DFT results

Q: What does PBEsol give for a 2D sheet of lead telluride?
A: The mean in-plane Young's modulus of the sheet is 47.72 N/m.

Q: What does r2SCAN give for a 2D sheet of tantalum disulfide?
A: The mean in-plane Young's modulus of the sheet is 94.06 N/m.

Q: What does PBE give for a 2D sheet of indium monotelluride?
A: The mean in-plane Young's modulus of the sheet is 39.83 N/m.

Task: estimate the PBEsol result for a 2D sheet of platinum diselenide.
Answer: mean in-plane Young's modulus of the sheet 68.60 N/m

Task: estimate the PBEsol result for a 2D sheet of ordered Hg0.5Zn0.5Cl2.
Answer: mean in-plane Young's modulus of the sheet 18.97 N/m

Q: What does MACE-MPA-0 (machine-learned potential) give for a sheet of TaSe2?
A: The mean in-plane Young's modulus of the sheet is 66.35 N/m.

Task: estimate the Stillinger-Weber (force field) result for a sheet of Mo2SSe3.
Answer: mean in-plane Young's modulus of the sheet 99.54 N/m

Q: What does PBE give for a 2D sheet of ordered PbS0.5Se0.5?
A: The mean in-plane Young's modulus of the sheet is 33.07 N/m.

Task: estimate the PET-OMAD-S (machine-learned potential) result for a sheet of Ga2TeSe.
Answer: mean in-plane Young's modulus of the sheet 59.38 N/m

Task: estimate the PBE result for a 2D sheet of molybdenum ditelluride.
Answer: mean in-plane Young's modulus of the sheet 78.32 N/m

Task: estimate the PBEsol+D3 result for a 2D sheet of gallium telluride.
Answer: mean in-plane Young's modulus of the sheet 60.82 N/m

Task: estimate the PBE result for a sheet of GeO.
Answer: mean in-plane Young's modulus of the sheet 28.58 N/m

Task: estimate the LDA result for a sheet of ZnGeBr6.
Answer: mean in-plane Young's modulus of the sheet 25.99 N/m

Task: estimate the PET-OMAD-S (machine-learned potential) result for a sheet of WSSe.
Answer: mean in-plane Young's modulus of the sheet 127.7 N/m

Q: What does PET-MAD-S 1.6 (machine-learned potential) give for a 2D sheet of titanium diselenide?
A: The mean in-plane Young's modulus of the sheet is 64.01 N/m.

Task: estimate the PBE result for a sheet of Ba5SnO6.
Answer: mean in-plane Young's modulus of the sheet 23.04 N/m and hole mass (harmonic mean over directions) 7.091 m_e